[DFT-PBEsol] Mn2RuBi3O9 [C2/m]: E_f = -1.24 eV atom⁻¹
[DFT (r2SCAN)] FeSbO4 [I41md] (remark: doubtful: a missing or small moment may come from starting with too little spin, or none): net spin moment = 0.50 μ_B/atom
[hybrid DFT (HSE06)] GaMn6Ge [P4/mmm]: net spin moment = 1.01 μ_B/atom
[MACE-MPA-0 (machine-learned potential)] Ni4Ta3 [I4/mmm]: bulk modulus B = 171 GPa
[HLE17] InCuRbF6 [P-31c]: largest single-site spin moment (m_max) = 0.713 μB
[PET-OMat-S (machine-learned potential)] ZnCo2Gd3 [P4/mmm], on the lattice of Lu3Co2Zn: bulk modulus B = 97 GPa
[PET-OMat-S (machine-learned potential)] SnSc4C2Se [P-6m2]: bulk modulus B = 98 GPa
[DD-r2SCANH] C4H4O2 [P21], at 0.5 GPa: calculated minimum direct energy gap = 7.106 eV
[DFT (LDA)] MnIr3Ga4 [Im-3m] (remark: not the ground state): DOS within ~0.2 eV of EF = 0.560 states/eV per atom, spin polarization ratio near the Fermi energy = -62.76 %, largest single-site spin moment (m_max) = 1.232 μB
[rVV10] MnLa2CdO6 [R-3]: νH = 0.381, aggregate compressional wave velocity VP = 5.228 km s⁻¹, polycrystalline shear wave velocity = 2.291 km s⁻¹, Debye temperature derived from elastic moduli = 324.6 K
[GAM] PtCoMnHf [Pmmm]: DOS within ~0.2 eV of EF = 0.468 states/eV per atom, average band velocity magnitude at EF = 3.920 10⁵ m/s, spin polarization ratio near the Fermi energy = -88.81 %, largest single-site spin moment (m_max) = 3.426 μB, magnetocrystalline anisotropy energy E_MCA (positive favors an easy axis) = 0.164 meV per atom, MCA energy density (+ easy axis, − easy plane) = 1.838 MJ/m³
[DFT-PBEsol] FeAg2CuO4 [P2/m]: DOS within ~0.2 eV of EF = 0.488 states/eV per atom, spin polarization ratio near the Fermi energy = -52.60 %, largest single-site spin moment (m_max) = 1.471 μB
[PET-MAD-S 1.6 (machine-learned potential)] AgHg2La8 [C2/m] (remark: doubtful: it relaxed to a cell whose proportions differ from the given one's by over 8%): average volume per atom = 31.9 Å³ per atom
[LAK] MoNb5 [Cmmm]: calculated band gap = 0.00 eV
[DFT-PBEsol] Co7Ag2Ru3 [P3m1]: net spin moment = 0.88 μ_B/atom
[DFT (r2SCAN)] Y2CuAgSe4 [Pm], +1.2% biaxial strain in the (001) plane: electron effective mass = 0.72 m₀